Compound & Symmetry & System & Method & Surface energy σ [J/m²] \\
\hline
(0001)-oriented ZrP2O6F2 surface & P-3m1 & - & r²SCAN+D4 & 0.12 \\
(100)-oriented Pd5S2 surface & C2/c & - & RPBE & 0.30 \\
(101)-oriented K2SnSe3 surface & P-1 & - & r²SCAN+rVV10 & 0.22 \\
Zr3CTe & Cmcm & (010) surface & r²SCAN & 0.93 \\
Ca2Pt4Zn3 & Cmce & (130) surface & r²SCAN & 1.23 \\
ScPd6Si4 & P-6m2 & (11-22) surface & r²SCAN & 1.43 \\
(121)-oriented NdInO3 perovskite surface & - & - & r²SCAN & 1.25 \\
(031)-oriented KGdMo2O8 surface & Pbcn & - & r²SCAN & 0.44 \\
(411)-oriented Y3Pt4Si4 surface & Immm & - & r²SCAN & 1.46 \\
(111)-oriented Sr2F5 surface & C2/m & - & r²SCAN & 0.40 \\
(-211)-oriented La13Ga2 surface & P-1 & - & r²SCAN & 0.73 \\
Sr3In2UO9 & P21/c & (013) surface & r²SCAN & 1.15 \\
(110)-oriented YAlN2 surface & Pna21 & - & r²SCAN & 1.57 \\
ZrCuSiP & P4/nmm & (111) surface & r²SCAN & 1.63 \\
(21-31)-oriented Zr5Al3N surface & P63/mcm & - & GGA-PBEsol & 1.98 \\
Ag2HgSiSe4 & Pc & (010) surface & r²SCAN+rVV10 & 0.24 \\